Computed values

[r²SCAN+rVV10 on rescaled PBEsol geometries] Ir (Fm-3m), foreign Co atom on the (111) crystal face, unreconstructed, with the B step (close-packed, with a triangular microfacet), on the vicinal (332) surface with terraces 12.5 Å wide, one Co per 8.1 Å of step, relative to Co in place of a top-layer Ir atom in the terrace's middle (remark: not checked against measurements; a single point with large forces left, so relaxing it would change the energy): site energy (in place of a step-edge Ir atom) = -0.43 eV, site energy (in place of a top-layer Ir atom at the step's foot) = 0.20 eV, site energy (attached to the step as an adatom, with the extra Ir atom at the bulk's energy) = -0.08 eV, site energy (as an adatom on the terrace, with the extra Ir atom at the bulk's energy) = 0.72 eV
[r²SCAN (VASP)] InP (F-43m), interstitial H atom at a coherent twin interface on the (111) plane, a rotation twin, charge +1, relative to its lowest site in the bulk on the polar fault's lower-energy side (remark: not checked against measurements; a relaxation didn't converge; uncertain by about 0.005 eV from the potential step across the fault): site energy (5.0 Å from the fault's middle towards the cation face, beside 1 P) = 0.007 eV, site energy (5.2 Å from the fault's middle towards the anion face, beside 1 P) = 0.023 eV, site energy (7.3 Å from the fault's middle towards the anion face, beside 1 P) = 0.270 eV, site energy (8.5 Å from the fault's middle towards the cation face, beside 1 P) = 0.008 eV
[r²SCAN (VASP)] Al3Sc (Pm-3m), Si solute atom at an Sc lattice site, coherent TB on (111),, a mirror twin, relative to its site in the bulk (remark: not checked against measurements; the reference site may not be converged): site energy (0.0 Å from the fault's middle, beside 12 Al) = -0.173 eV, site energy (2.3 Å from the fault's middle, beside 12 Al) = -0.162 eV, site energy (4.7 Å from the fault's middle, beside 12 Al) = 0.029 eV
[RPBE on rescaled PBEsol geometries] Al (Fm-3m), foreign Cu atom on the (111) crystal face, unreconstructed, with the B step (close-packed, with a triangular microfacet), on the vicinal (332) surface with terraces 13.1 Å wide, one Cu per 8.5 Å of step, relative to Cu in place of a top-layer Al atom in the terrace's middle (remark: not checked against measurements): site energy (in place of a step-edge Al atom) = -0.18 eV, site energy (in place of a top-layer Al atom at the step's foot) = 0.10 eV, site energy (attached to the step as an adatom, with the extra Al atom at the bulk's energy) = 0.03 eV, site energy (as an adatom on the terrace, with the extra Al atom at the bulk's energy) = 0.80 eV
[HSE06 on r²SCAN geometries (VASP)] AlN (F-43m), C on Al's site at the intrinsic stacking fault on (111), charge +1, relative to its site in the bulk on the polar fault's lower-energy side (remark: not checked against measurements; uncertain by about 0.02 eV from the potential step across the fault): site energy (0.3 Å from the fault's middle towards the cation face, in hexagonal stacking) = 0.153 eV, site energy (2.2 Å from the fault's middle towards the anion face, in hexagonal stacking) = 0.389 eV, site energy (2.8 Å from the fault's middle towards the cation face, in cubic stacking) = 0.016 eV
[LDA on rescaled PBEsol geometries] Rh (Fm-3m), foreign Mn atom on the (111) crystal face, unreconstructed, with the B step (close-packed, with a triangular microfacet), on the vicinal (332) surface with terraces 12.3 Å wide, one Mn per 8.0 Å of step, relative to Mn in place of a top-layer Rh atom in the terrace's middle (remark: not checked against measurements; a single point with large forces left, so relaxing it would change the energy): site energy (in place of a step-edge Rh atom) = -0.18 eV, site energy (in place of a top-layer Rh atom at the step's foot) = -0.05 eV, site energy (attached to the step as an adatom, with the extra Rh atom at the bulk's energy) = 0.22 eV, site energy (as an adatom on the terrace, with the extra Rh atom at the bulk's energy) = 1.06 eV
[r²SCAN+rVV10 on rescaled PBEsol geometries] Cu (Fm-3m), foreign Ga atom on the (111) crystal face, unreconstructed, with the B step (close-packed, with a triangular microfacet), on the vicinal (332) surface with terraces 11.7 Å wide, one Ga per 7.6 Å of step, relative to Ga in place of a top-layer Cu atom in the terrace's middle (remark: not checked against measurements; sensitive to the k-mesh): site energy (in place of a step-edge Cu atom) = -0.07 eV, site energy (in place of a top-layer Cu atom at the step's foot) = 0.32 eV, site energy (attached to the step as an adatom, with the extra Cu atom at the bulk's energy) = 0.29 eV, site energy (as an adatom on the terrace, with the extra Cu atom at the bulk's energy) = 0.90 eV
[r²SCAN (VASP)] C (Fd-3m), Te on C's site at the intrinsic stacking fault on (111), charge 0, relative to its site in the bulk (remark: not checked against measurements; a lower structure may be missing): site energy (0.3 Å from the fault's middle, in hexagonal stacking) = -1.119 eV, site energy (1.8 Å from the fault's middle, in hexagonal stacking) = -0.373 eV, site energy (2.3 Å from the fault's middle, in cubic stacking) = -0.774 eV, site energy (3.9 Å from the fault's middle, in cubic stacking) = 0.321 eV, site energy (10.1 Å from the fault's middle, in cubic stacking) = 0.003 eV
[r²SCAN (VASP)] AsGa (F-43m), substitutional Mn on the Ga sublattice at an anti-phase boundary on (110), after sliding sideways from the ideal structure, charge -1, relative to its site in the bulk (remark: not checked against measurements; the reference site may not be converged): site energy (0.9 Å from the fault's middle, beside 1 Ga and 3 As) = 0.476 eV, site energy (3.0 Å from the fault's middle, beside 4 As) = -0.088 eV, site energy (5.0 Å from the fault's middle, beside 4 As) = 0.012 eV, site energy (7.0 Å from the fault's middle, beside 4 As) = -0.040 eV